Computed values

We ran r2SCAN on HSE06 geometries on a C interstitial paired with a substitutional As impurity (Cᵢ–As_C) in C in Fd3̄m (charge +2, spin 1/2, about Cs symmetry, nucleus: C with 4 C at 1.48 to 1.58 Å, 2.2 Å from the atom with the most spin, mean of 2 alike) and found that its net spin on the atom (in its Voronoi cell) is 0.019 electrons. When P incorporated on the Si sublattice paired with Hf incorporated on the Si sublattice (P_Si–Hf_Si) in low quartz (SiO₂) (charge 0, spin 1/2, about C1 symmetry, nucleus: P with 4 O at 1.58 to 1.73 Å, part of the defect and with the most spin) is calculated with r2SCAN on HSE06 geometries (remark: this charge is never the stable one), the net spin on the atom (in its Voronoi cell) is 0.550 electrons. When an Al monovacancy paired with Hf incorporated on the Al sublattice (V_Al–Hf_Al) in α-Al₂O₃ (charge -3, spin 1/2, about C1 symmetry, nucleus: Al with 6 O at 1.86 to 1.95 Å, part of the defect, 3.58 Å from the atom with the most spin) is calculated with DD-PBE0 on HSE06 geometries, the net spin on the atom (in its Voronoi cell) is 0.001 electrons. When an As monovacancy paired with Sn incorporated on the Ga sublattice (V_As–Sn_Ga) in zinc-blende GaAs (charge +1, spin 1/2, about Cs symmetry, nucleus: Ga with 3 As at 2.48 to 2.50 Å, with the most spin) is calculated with PBEsol on HSE06 geometries (remark: this charge is never the stable one), the net spin on the atom (in its Voronoi cell) is 0.316 electrons. We ran DD-PBE0 on HSE06 geometries on C on N's site next to C on N's site in Si2N2O in Cmc21 (charge -1, spin 1/2, about C1 symmetry, nucleus: Si with 1 O at 1.64 Å, 2 N at 1.74 to 1.75 Å and 1 C at 1.76 Å, 4.47 Å from the atom with the most spin) and found that its net spin on the atom (in its Voronoi cell) is 0.016 electrons. When Co incorporated on the Hf sublattice (Co_Hf) in Hf1 O4 Zr1 in Pc (polar orthorhombic phase, Hf and Zr in alternate (001) planes, charge +1, spin 1, about C1 symmetry, nucleus: Zr with 7 O at 2.08 to 2.29 Å, 3.63 Å from the atom with the most spin) is calculated with PBEsol on HSE06 geometries (remark: a lower, rearranged state exists; the ground state is unsure; another electronic state than HSE06's), the net spin on the atom (in its Voronoi cell) is 0.003 electrons. When Fe on Hf's site in HfSiO4 in I41/amd (charge +1, spin 7/2, about C1 symmetry, nucleus: Si with 4 O at 1.60 to 1.66 Å, 3.32 Å from the atom with the most spin) is calculated with r2SCAN on HSE06 geometries, the net spin on the atom (in its Voronoi cell) is -0.011 electrons. We ran PBEsol on HSE06 geometries on an O interstitial paired with Zr incorporated on the La sublattice (Oᵢ–Zr_La) in A-La₂O₃ (charge 0, spin 1/2, about Cs symmetry, nucleus: La with 7 O at 2.37 to 2.71 Å, 2.55 Å from the atom with the most spin, mean of 2 alike) (remark: this charge is never the stable one) and found that its net spin on the atom (in its Voronoi cell) is -0.001 electrons. We ran HSE06 on Os incorporated on the Si sublattice (Os_Si) in beta-Si₃N₄ (charge +1, spin 1/2, about Cs symmetry, nucleus: Si with 4 N at 1.71 to 1.75 Å, 3.06 Å from the atom with the most spin, mean of 2 alike) and found that its net spin on the atom (in its Voronoi cell) is 0.004 electrons, its net s spin on the atom (in its PAW sphere) is -0.001 electrons, its net p spin on the atom (in its PAW sphere) is -0.001 electrons and its net d spin on the atom (in its PAW sphere) is 0.003 electrons. We ran DD-PBE0 on HSE06 geometries on a substitutional Sb impurity paired with a substitutional S impurity (Sb_Si–S_Si) in diamond cubic Si in Fd3̄m (charge 0, spin 1/2, about C3v symmetry, nucleus: Si with 4 Si at 2.36 Å, 4.46 Å from the atom with the most spin, mean of 3 alike) (remark: the cell is far too small for this state) and found that its net spin on the atom (in its Voronoi cell) is 0.002 electrons. We ran HSE06 on Sb incorporated on the Sn sublattice paired with Ga incorporated on the Sn sublattice (Sb_Sn–Ga_Sn) in tetragonal rutile SnO₂ (charge +1, spin 1/2, about Cs symmetry, nucleus: Sn with 6 O at 2.07 Å, 4.66 Å from the atom with the most spin) and found that its net spin on the atom (in its Voronoi cell) is -0.001 electrons. We ran DD-PBE0 on HSE06 geometries on Ti incorporated on the Hf sublattice paired with Ba incorporated on the Hf sublattice (Ti_Hf–Ba_Hf) in monoclinic HfO₂ in P2₁/c (charge -3, spin 1/2, about C1 symmetry, nucleus: Ti with 6 O at 1.83 to 2.24 Å, part of the defect and with the most spin) and found that its net spin on the atom (in its Voronoi cell) is 0.901 electrons. We ran HSE06 on an O monovacancy paired with Nb incorporated on the Zr sublattice (V_O–Nb_Zr) in baddeleyite (ZrO₂) (charge 0, spin 1/2, on the O site with 4 Zr at a mean 2.21 Å, about C1 symmetry, nucleus: Zr with 6 O at 2.07 to 2.22 Å, 3.39 Å from the atom with the most spin) and found that its net spin on the atom (in its Voronoi cell) is -0.011 electrons, its net s spin on the atom (in its PAW sphere) is -0.002 electrons, its net p spin on the atom (in its PAW sphere) is -0.001 electrons and its net d spin on the atom (in its PAW sphere) is -0.003 electrons. When a C interstitial paired with vanadium incorporated on the Si sublattice in 4H-SiC in P6₃mc (4H polytype, charge +2, spin 1/2, on the quasi-cubic site of Si, about Cs symmetry, nucleus: C with 1 C at 1.46 Å, 3 Si at 1.91 to 2.17 Å and 1 V at 2.13 Å, 2.13 Å from the atom with the most spin) is calculated with r2SCAN on HSE06 geometries, the net spin on the atom (in its Voronoi cell) is 0.057 electrons. We ran r2SCAN on HSE06 geometries on N incorporated on the O sublattice paired with Hf incorporated on the Y sublattice (N_O–Hf_Y) in cubic Y₂O₃ (charge -1, spin 1/2, on the Y site with 6 O at a mean 2.28 Å, about C1 symmetry, nucleus: Hf with 1 N at 2.03 Å and 5 O at 2.09 to 2.35 Å, part of the defect, 3.58 Å from the atom with the most spin) and found that its net spin on the atom (in its Voronoi cell) is 0.005 electrons. When Pt on Ge's site in diamond-cubic Ge in Fd-3m (at the measured lattice, charge -1, spin 1/2, about Cs symmetry, nucleus: Ge with 4 Ge at 2.45 to 2.49 Å, 3.85 Å from the atom with the most spin, mean of 2 alike) is calculated with HSE06 (remark: sensitive to the k-mesh), the net spin on the atom (in its Voronoi cell) is 0.018 electrons, the net s spin on the atom (in its PAW sphere) is 0.003 electrons and the net p spin on the atom (in its PAW sphere) is 0.009 electrons.